{"compound": "O interstitial near the Al2O3/GaN(0001) interface", "system": "5.4 Å into the GaN from interface 2, the N face, (000-1), of GaN against Al2O3, bonded to 4 Ga at charge +2, bonded to 2 Ga + 1 N at charge 0", "method": "HSE06", "remark": "one site in one model; includes a wider rearrangement of the stack; the defect moves or rebonds away from this site; this method missed its lab check; includes rebonding", "E_T,vert(+1→+2) − E_V(GaN) [eV]": 0.35, "Franck-Condon relaxation energy in charge state +2 after the vertical transition from +1 [eV]": 1.04, "configuration-coordinate difference ΔQ between the +2 and +1 charge states [amu^½ Å]": 2.8}
{"compound": "N vacancy near the interface of Al0.5Ga0.5N strained in-plane to the GaN(0001) lattice", "system": "in GaN, 3.6 Å from interface 2 (GaN (000-1), N face, against Al0.5Ga0.5N), 4 Ga neighbours", "method": "HSE06", "remark": "one site in one model; this method missed its lab check", "E_T,vert(+1→0) − E_V(GaN) [eV]": 3.71, "Franck-Condon relaxation energy in charge state 0 after the vertical transition from +1 [eV]": 0.60, "E_T,vert(0→+1) − E_V(GaN) [eV]": 2.26, "Franck-Condon relaxation energy in charge state +1 after the vertical transition from 0 [eV]": 0.85, "configuration-coordinate difference ΔQ between the +1 and 0 charge states [amu^½ Å]": 3.3}
{"compound": "H interstitial near the Al2SiO5/GaN(0001) interface", "system": "Al2SiO5/GaN(000-1) (N face) interface 2, 0.3 Å into the GaN, 1 N bonded at q = +1, 1 Si bonded at q = -1", "method": "HSE06", "remark": "one site in one model; a metastable level; the H stays a proton, with its electrons on the stack's own atoms; this method missed its lab check; includes rebonding", "E_T,vert(-1→0) − E_V(GaN) [eV]": 0.99, "Franck-Condon relaxation energy in charge state 0 after the vertical transition from -1 [eV]": 1.41, "configuration-coordinate difference ΔQ between the 0 and -1 charge states [amu^½ Å]": 6.8}
{"compound": "interstitial H near the interface of Si3N4 on GaN(1-100)", "system": "5.8 Å into the GaN from interface 2, bonded to 1 Ga + 1 N at charge +1, bonded to 3 Ga at charge -1", "method": "HSE06", "remark": "one site in one model; one charge is only metastable; the H stays a proton, with its electrons on the stack's own atoms; this method missed its lab check; includes rebonding", "E_T,vert(0→+1) − E_V(GaN) [eV]": 2.50, "Franck-Condon relaxation energy in charge state +1 after the vertical transition from 0 [eV]": 1.02, "configuration-coordinate difference ΔQ between the +1 and 0 charge states [amu^½ Å]": 7.1}
{"compound": "gallium vacancy in the vicinity of the interface between a pseudomorphic Al0.25Ga0.75N layer and GaN(0001)", "system": "in GaN, 6.2 Å from interface 1 (GaN (0001), Ga face, against Al0.25Ga0.75N), 4 N neighbours", "method": "HSE06", "remark": "one site in one model; this method missed its lab check", "E_T,vert(-2→-3) − E_V(GaN) [eV]": 2.91, "Franck-Condon relaxation energy in charge state -3 after the vertical transition from -2 [eV]": 0.69, "E_T,vert(-3→-2) − E_V(GaN) [eV]": 1.70, "Franck-Condon relaxation energy in charge state -2 after the vertical transition from -3 [eV]": 0.53, "configuration-coordinate difference ΔQ between the -2 and -3 charge states [amu^½ Å]": 1.8}